r²SCAN run on C15 Laves phase Rh2Ba finished: net spin moment = 0.19 μ_B/atom
r²SCAN run on Pd8RhB [P-31m] finished: formation energy per atom = -0.09 eV per atom
r²SCAN run on Al3CuZr [P4/mmm] finished: formation energy per atom = -0.42 eV per atom
r²SCAN+U run on FeCoSr2O6 [I4/mmm] finished: formation energy per atom = -2.06 eV per atom
VASP (PBEsol) run on crystal of BP with beryllium doping of 10^19 per cm³, thermally annealed at 600 °C following 1100 °C growth at anion share 0.5 under hydrogen at 10^−1 bar finished: log₁₀ of the valence-band hole concentration in cm⁻³ = 18.87, supersaturation in energy terms = -0.233 eV
HSE run on LaGeSbO6 [P312] finished: computed electronic band gap = 5.52 eV
r²SCAN run on PaAu3Mg2O6 [P6_3/mcm] finished: mass density = 9.52 g/cm3, E_hull (compound itself excluded from the hull) = 33 meV atom⁻¹, cohesion energy = 5.21 eV per atom
r²SCAN+rVV10 run on (110) CuBaN surface [Cmcm] finished: work function = 1.55 eV
r²SCAN run on Mo3Sb [Pm-3n] finished: mass density = 10.31 g/cm3, E_hull (compound itself excluded from the hull) = 106 meV atom⁻¹, cohesion energy = 4.74 eV per atom, density of states at the Fermi level = 0.59 per eV per atom
r²SCAN run on La3Mg3Ni2Au [P-62m] finished: V/N = 23.2 Å³ per atom
r²SCAN run on Ir3Mo [P6_3/mmc] finished: mass density = 19.42 g/cm3, E_hull (compound itself excluded from the hull) = -68 meV atom⁻¹, cohesion energy = 7.11 eV per atom, density of states at the Fermi level = 0.53 per eV per atom
Our DFT code (PBE) run on (111) surface of silver at 1 Pa and 25 °C finished: minimum exchange energy with the second layer = 0.00 eV, E_a(O + H) = 0.83 eV, barrier for the reaction of OH with atomic hydrogen = 0.84 eV